Calculated properties

[DFT (r2SCAN)] amorphous In-Ga-Zn oxide (In:Ga:Zn = 1:2:1), O atom (bonded to 2 Ga and 1 Zn at 1.81 to 2.01 Å), defect-free, quenched sample 6 (remark: such values missed their lab check; a learned potential made the glass): ¹⁷O C_Q = 5.24 MHz, quadrupolar asymmetry = 0.70
[DFT (r2SCAN)] amorphous In-Ga-O with In:Ga = 1:2, O atom (bonded to 3 Ga; to 1 In and 2 Ga without the defect; 3.50 Å from the defect) at an O vacancy holding two H (charge +2; as one H on metal and a hydroxyl; the missing O was bonded to 2 In and 1 Ga; nearest metals Ga at 1.9 Å, In at 2.3 Å, In at 2.4 Å, In at 3.4 Å and Ga at 3.5 Å) (remark: such values missed their lab check; a learned potential made the glass; includes a lasting rearrangement of the glass): ¹⁷O C_Q = 4.73 MHz, quadrupolar asymmetry = 0.76
[HSE06 on r2SCAN geometries] amorphous In-Ga-O with In:Ga = 3:1, O atom (bonded to 4 In at 2.08 to 2.25 Å), undefected host, quenched structure no. 6 (remark: such values missed their lab check; a learned potential made the glass): ¹⁷O C_Q = -2.16 MHz
[HSE06 on r2SCAN geometries] amorphous In-Ga oxide (In:Ga = 1:5), O atom (bonded to 2 In and 1 Ga; to 1 In and 2 Ga without the defect; 2.95 Å from the defect) at an O vacancy (charge 0; the missing O was bonded to 1 In and 2 Ga; nearest metals Ga at 1.4 Å, In at 2.0 Å, Ga at 2.7 Å, Ga at 2.9 Å and Ga at 3.3 Å) (remark: such values missed their lab check; a learned potential made the glass): ¹⁷O C_Q = 3.93 MHz
[DFT (r2SCAN)] amorphous Ga-Zn-O with Ga:Zn = 1:1, O atom (bonded to 3 Ga and 1 Zn; 2.87 Å from the defect) at interstitial H (charge +1; as a hydroxyl; nearest metals Zn at 2.2 Å, Zn at 2.5 Å, Ga at 2.7 Å, Zn at 2.7 Å and Ga at 2.8 Å) (remark: such values missed their lab check; a learned potential made the glass; includes a lasting rearrangement of the glass): ¹⁷O C_Q = 3.64 MHz, quadrupolar asymmetry = 0.70
[DFT (r2SCAN)] amorphous In-Ga oxide (In:Ga = 2:1), O atom (bonded to 1 In and 2 Ga; 2.94 Å from the defect) at interstitial H (charge -1; as H on metal; nearest metals In at 1.8 Å, In at 2.3 Å, Ga at 2.5 Å, In at 3.2 Å and Ga at 3.5 Å) (remark: such values missed their lab check; a learned potential made the glass; usually not the lowest form at this charge): ¹⁷O C_Q = 5.22 MHz, quadrupolar asymmetry = 0.52
[LAK on r2SCAN geometries] a-In–Ga–Zn–O with cation ratio In:Ga:Zn = 3:1:1, O atom (bonded to 2 In and 1 Ga; 3.91 Å from the defect) at an O vacancy with one H 3.9 Å away (charge -1; as H on metal; the missing O was bonded to 2 In and 1 Zn; the metals nearest to the vacant site are Ga at 1.1 Å, Zn at 1.8 Å, Zn at 2.0 Å, In at 3.3 Å and Zn at 3.4 Å) (remark: such values missed their lab check; a learned potential made the glass; it may ionize in a larger cell; metals trap two of the electrons, and in HSE06 such forms are almost never as stable as charge +1): ¹⁷O C_Q = 5.16 MHz
[LAK on r2SCAN geometries] amorphous In-Zn-O with In:Zn = 2:1, O atom (bonded to 3 In; 3.64 Å from the defect) at interstitial H (charge +1; as a hydroxyl; nearest metals Zn at 2.4 Å, In at 2.6 Å, In at 2.8 Å, In at 2.8 Å and In at 3.4 Å) (remark: such values missed their lab check; a learned potential made the glass; includes a lasting rearrangement of the glass): ¹⁷O C_Q = 4.20 MHz
[LAK on r2SCAN geometries] a-In–Ga–Zn–O with cation ratio In:Ga:Zn = 10:1:1, O atom (bonded to 4 In; 2.63 Å from the defect) at two interstitial H from a split H2 (charge 0; as one H on metal and a hydroxyl; the metals nearest to either H are In at 1.9 Å, In at 2.0 Å, In at 2.5 Å, In at 2.6 Å and In at 2.7 Å) (remark: such values missed their lab check; a learned potential made the glass): ¹⁷O C_Q = 2.55 MHz
[LAK on r2SCAN geometries] amorphous In-Zn-O with In:Zn = 1:2, O atom (bonded to 1 In and 3 Zn; 3.17 Å from the defect) at an O vacancy holding one H (charge +1; as H on metal; the missing O was bonded to 2 In and 1 Zn; nearest metals Zn at 1.8 Å, In at 2.0 Å, In at 2.3 Å, In at 3.2 Å and Zn at 3.5 Å) (remark: such values missed their lab check; a learned potential made the glass): ¹⁷O C_Q = 2.73 MHz
[LAK on r2SCAN geometries] a-In–Ga–Zn–O with cation ratio In:Ga:Zn = 1:3:2, O atom (bonded to 3 Ga; 2.72 Å from the defect) at an O vacancy holding two H (charge +2; as one H on metal and a hydroxyl; the missing O was bonded to 1 Ga and 3 Zn; nearest metals Zn at 1.8 Å, Zn at 1.9 Å, Ga at 2.2 Å, Zn at 2.9 Å and Ga at 3.3 Å) (remark: such values missed their lab check; a learned potential made the glass): ¹⁷O C_Q = 4.02 MHz
[LAK on r2SCAN geometries] a-In–Ga–Zn–O with cation ratio In:Ga:Zn = 4:1:1, O atom (bonded to 4 In; 3.94 Å from the defect) at an O vacancy holding one H (charge +1; as H on metal; the missing O was bonded to 3 In; nearest metals In at 2.1 Å, In at 2.3 Å, In at 2.5 Å, In at 3.1 Å and In at 3.2 Å) (remark: such values missed their lab check; a learned potential made the glass): ¹⁷O C_Q = -1.96 MHz
[DFT (r2SCAN)] a-In–Ga–Zn–O with cation ratio In:Ga:Zn = 3:2:1, O atom (bonded to 2 In and 1 Ga; 2.75 Å from the defect) at interstitial H (charge -1; as a hydroxyl; nearest metals In at 2.6 Å, Zn at 2.6 Å, In at 2.7 Å, Ga at 2.8 Å and Ga at 3.0 Å) (remark: such values missed their lab check; a learned potential made the glass; it may ionize in a larger cell; metals trap two of the electrons, and in HSE06 such forms are almost never as stable as charge +1): ¹⁷O C_Q = 5.89 MHz, quadrupolar asymmetry = 0.41
[LAK on r2SCAN geometries] a-In–Ga–Zn–O with cation ratio In:Ga:Zn = 1:3:6, O atom (bonded to 1 Ga and 2 Zn; to 1 Ga and 3 Zn without the defect; 2.73 Å from the defect) at an O vacancy (charge 0; the missing O was bonded to 1 Ga and 3 Zn; nearest metals Ga at 1.6 Å, Zn at 1.7 Å, Zn at 1.8 Å, Zn at 2.7 Å and Zn at 3.0 Å) (remark: such values missed their lab check; a learned potential made the glass): ¹⁷O C_Q = 3.02 MHz
[HSE06 on r2SCAN geometries] amorphous In2O3, O atom (bonded to 4 In at 2.09 to 2.37 Å), undefected host, quenched structure no. 7 (remark: such values missed their lab check; a learned potential made the glass): ¹⁷O C_Q = -1.44 MHz
[HSE06 on r2SCAN geometries] a-In–Ga–Zn–O with cation ratio In:Ga:Zn = 1:4:1, O atom (bonded to 2 Ga and 1 Zn; 2.66 Å from the defect) at an O vacancy holding one H (charge +1; as H on metal; the missing O was bonded to 1 In, 1 Ga and 1 Zn; nearest metals Ga at 1.9 Å, In at 2.1 Å, Zn at 2.2 Å, Ga at 3.5 Å and Zn at 3.6 Å) (remark: such values missed their lab check; a learned potential made the glass): ¹⁷O C_Q = 4.97 MHz
[DFT (r2SCAN)] amorphous In-Ga-Zn oxide (In:Ga:Zn = 5:1:6), O atom (bonded to 3 In and 1 Ga at 2.09 to 2.23 Å), defect-free, quenched sample 6 (remark: such values missed their lab check; a learned potential made the glass): ¹⁷O C_Q = -2.09 MHz, quadrupolar asymmetry = 0.21
[HSE06 on r2SCAN geometries] amorphous In-Zn-O with In:Zn = 5:1, O atom (bonded to 4 In at 2.15 to 2.23 Å), undefected host, quenched structure no. 3 (remark: such values missed their lab check; a learned potential made the glass): ¹⁷O C_Q = -2.88 MHz
[LAK on r2SCAN geometries] a-In–Ga–Zn–O with cation ratio In:Ga:Zn = 2:1:3, O atom (bonded to 2 In and 2 Zn; 3.22 Å from the defect) at an O vacancy (charge +2; the missing O was bonded to 3 In and 1 Zn; nearest metals In at 2.3 Å, In at 2.3 Å, In at 2.4 Å, Zn at 2.8 Å and Zn at 3.3 Å) (remark: such values missed their lab check; a learned potential made the glass; the sign means little, as η is near 1): ¹⁷O C_Q = -1.09 MHz
[DFT (r2SCAN)] amorphous In-Zn-O with In:Zn = 1:1, O atom (bonded to 3 In and 1 Zn; 2.62 Å from the defect) at an O vacancy with one H 2.0 Å away (charge -1; as H on metal; the missing O was bonded to 3 In and 1 Zn; the metals nearest to the vacant site are Zn at 1.5 Å, In at 2.0 Å, In at 2.3 Å, In at 2.8 Å and In at 3.0 Å) (remark: such values missed their lab check; a learned potential made the glass; it may ionize in a larger cell; metals trap two of the electrons, and in HSE06 such forms are almost never as stable as charge +1): ¹⁷O C_Q = -2.32 MHz, quadrupolar asymmetry = 0.80
[LAK on r2SCAN geometries] amorphous Ga-Zn-O with Ga:Zn = 1:2, O atom (bonded to 2 Ga and 1 Zn; 3.69 Å from the defect) at an O vacancy holding one H (charge -1; as H on metal; the missing O was bonded to 4 Zn; nearest metals Zn at 1.8 Å, Zn at 1.8 Å, Zn at 2.0 Å, Zn at 2.2 Å and Ga at 3.1 Å) (remark: such values missed their lab check; a learned potential made the glass; it may ionize in a larger cell; metals trap two of the electrons, and in HSE06 such forms are almost never as stable as charge +1): ¹⁷O C_Q = 4.77 MHz
[DFT (r2SCAN)] a-In–Ga–Zn–O with cation ratio In:Ga:Zn = 2:3:1, O atom (bonded to 3 In; 2.86 Å from the defect) at an O vacancy (charge 0; the missing O was bonded to 1 In and 2 Ga; nearest metals In at 1.6 Å, Ga at 1.8 Å, Ga at 2.1 Å, In at 2.9 Å and In at 3.6 Å) (remark: such values missed their lab check; a learned potential made the glass): ¹⁷O C_Q = 5.87 MHz, quadrupolar asymmetry = 0.21
[LAK on r2SCAN geometries] a-In–Ga–Zn–O with cation ratio In:Ga:Zn = 2:1:2, O atom (bonded to 2 In, 1 Ga and 1 Zn; 3.55 Å from the defect) at interstitial H (charge -1; as a hydroxyl; nearest metals Ga at 2.3 Å, Ga at 2.5 Å, Ga at 2.6 Å, Zn at 2.6 Å and In at 2.6 Å) (remark: such values missed their lab check; a learned potential made the glass; metals trap two of the electrons, and in HSE06 such forms are almost never as stable as charge +1; includes a lasting rearrangement of the glass): ¹⁷O C_Q = 1.76 MHz
[HSE06 on r2SCAN geometries] amorphous Ga-Zn-O with Ga:Zn = 2:1, O atom (bonded to 2 Ga and 2 Zn; to 1 Ga and 2 Zn without the defect; 3.67 Å from the defect) at interstitial H (charge -1; as a hydroxyl; nearest metals Ga at 2.3 Å, Zn at 2.4 Å, Ga at 2.5 Å, Ga at 2.5 Å and Zn at 2.7 Å) (remark: such values missed their lab check; a learned potential made the glass; metals trap two of the electrons; includes a lasting rearrangement of the glass; the sign means little, as η is near 1): ¹⁷O C_Q = -3.51 MHz
[HSE06 on r2SCAN geometries] amorphous InGaZnO4, O atom (bonded to 2 In and 2 Zn; 2.69 Å from the defect) at an O vacancy with one H 2.3 Å away (charge -1; as H on metal; the missing O was bonded to 1 In and 2 Ga; the metals nearest to the vacant site are Ga at 1.5 Å, Zn at 1.6 Å, Zn at 2.3 Å, Ga at 2.5 Å and Ga at 3.0 Å) (remark: such values missed their lab check; a learned potential made the glass; metals trap two of the electrons, and in HSE06 such forms are almost never as stable as charge +1): ¹⁷O C_Q = 2.66 MHz
[DFT (r2SCAN)] amorphous In-Ga-O with In:Ga = 1:1, O atom (bonded to 2 In and 1 Ga; 2.69 Å from the defect) at interstitial H (charge -1; as H on metal; nearest metals In at 1.8 Å, In at 2.2 Å, In at 2.5 Å, Ga at 3.0 Å and Ga at 3.2 Å) (remark: such values missed their lab check; a learned potential made the glass; usually not the lowest form at this charge): ¹⁷O C_Q = -3.17 MHz, quadrupolar asymmetry = 0.88
[DFT (r2SCAN)] amorphous Ga-Zn-O with Ga:Zn = 5:1, O atom (bonded to 3 Ga; 3.04 Å from the defect) at interstitial H (charge -1; as a hydroxyl; nearest metals Zn at 2.5 Å, Ga at 2.5 Å, Ga at 2.5 Å, Ga at 2.6 Å and Ga at 2.8 Å) (remark: such values missed their lab check; a learned potential made the glass; metals trap two of the electrons; includes a lasting rearrangement of the glass): ¹⁷O C_Q = 4.80 MHz, quadrupolar asymmetry = 0.64
[LAK on r2SCAN geometries] amorphous In-Zn oxide (In:Zn = 1:3), O atom (bonded to 4 Zn; 3.10 Å from the defect) at two interstitial H from a split H2 (charge 0; as one H on metal and a hydroxyl; the metals nearest to either H are Zn at 1.6 Å, Zn at 1.7 Å, Zn at 2.5 Å, Zn at 2.5 Å and In at 2.7 Å) (remark: such values missed their lab check; a learned potential made the glass; includes a lasting rearrangement of the glass): ¹⁷O C_Q = 1.76 MHz